Simulation summary

Formula & Space group & Functional & Enthalpy of mixing ΔH$_{mix}$ from the Aem2 end members H$_{3}$GaNF$_{3}$ and H$_{3}$InNF$_{3}$ [meV/atom] \\
\hline
H$_{6}$InGaN$_{2}$F$_{6}$ & Cm & DFT (r2SCAN) & -1.454 \\